{"compound": "triclinic CaLa₂RhS₅O", "space_group": "P1, #1", "method": "r²SCAN", "remark": "doubtful: the cell and its end members may not have kept one structure", "energy relative to the composition-weighted average of CaLa₂RhO₆ and CaLa₂RhS₆ in their R3̄ forms [meV/atom]": -44.76}
{"compound": "triclinic CaLa₂RhS₂O₄", "space_group": "P1̄, #2", "method": "r²SCAN", "remark": "doubtful: the cell and its end members may not have kept one structure", "energy relative to the composition-weighted average of CaLa₂RhO₆ and CaLa₂RhS₆ in their R3̄ forms [meV/atom]": 16.55}